At the r2SCAN+rVV10 level, the ligand transfer F* + Si(CH3)3(OCH3) → OCH3* + SiF(CH3)3, which hands OCH3 to a top Si atom (originally bonded to 3 O and 1 F) on α-cristobalite SiO2(101) with 4.9 F per nm² (1.63 nm² cell) (remark: this method missed its lab check on barriers; a higher saddle may lie on the way) shows an intrinsic barrier from the adsorbed state of 1.13 eV, a saddle-point energy relative to the separated reactants of 0.67 eV, a reverse barrier from the adsorbed products of 1.28 eV and an E_a,overall (largest rise from any state to a later one, incl. desorption) of 1.13 eV.